rev-vdW-DF2 predicts that the band of the rock of CH3 bonded to N (mixed with the antisymmetric deformation of CH3 bonded to N; the highest in wavenumber of 3 such; one mode per cell) at the reacting site before the step O-Hf(C5H5)(NMe2)(OH)* + H2O → O-Hf(C5H5)(OH)2* + HNMe2 (earlier: HfCp(NMe2)3 binds at O-H and loses NMe2 as HNMe2, then H2O replaces the grafted group's NMe2 with OH, releasing HNMe2) on hydroxylated α-cristobalite SiO2(101) (single silanols, 4.9 OH/nm²) (1.6 nm² cell) (remark: not checked against measurements) has an infrared intensity (per cell, field normal to the surface) of 7.2 km/mol.
r2SCAN+rVV10 predicts that the band of the rock of CH3 bonded to N (the 2nd highest in wavenumber of 3 such; one mode per cell) at the reacting site after the step N-H* + Mo(NtBu)2(NMe2)2 → N-Mo(NtBu)2(NMe2)* + HNMe2 on (0001) face of beta-Si3N4 carrying 6.0 NH2 sites and 6.0 NH sites per nm² (1.5 nm² cell) (remark: not checked against measurements; the product may have lower forms) has an infrared intensity (per cell, field normal to the surface) of 1.6 km/mol.
rev-vdW-DF2 gives the band of the C-C stretch of CH3 bonded to C (mixed with the rock of CH3 bonded to C; bend of CH bonded to two C and Ru; the lower in wavenumber of 2 such; one mode per cell) at the reacting site after the step Si-H* + Ru(EtCp)(dmpd) → Si-Ru(EtCp)* + Hdmpd (dmpd = 2,4-dimethylpentadienyl) on H-saturated Si(100)-2×1 (two H per dimer, one on each Si) (1.2 nm² cell) (remark: not checked against measurements; the product may have lower forms) an infrared intensity (per cell, field normal to the surface) of 0.1 km/mol.
r2SCAN+rVV10 predicts that the band of the C-C stretch of CH bonded to two C, Pt and Ru (mixed with the bend of CH bonded to two C, Pt and Ru; C-C stretch of C bonded to three C and Pt; the higher in wavenumber of 2 such; one mode per cell) at the reacting site after the step Pt(MeCp)Me3 → C9H15Pt* + H* (Pt(MeCp)Me3 dissociates at a C-H bond of the ring's methyl) on clean Ru(0001) (1.0 nm² cell) (remark: not checked against measurements; the product may have lower forms) has an infrared intensity (per cell, field normal to the surface) of 0.5 km/mol.
r2SCAN+rVV10 predicts that the band of the antisymmetric Ru-O stretch of O bonded to Pt and Ru (one mode per cell) at the reacting site after the step RuO4 → RuO3* + O* on clean Pt(111) (1.1 nm² cell) (remark: not checked against measurements; the product may have lower forms) has an infrared intensity (per cell, field normal to the surface) of 0.0 km/mol.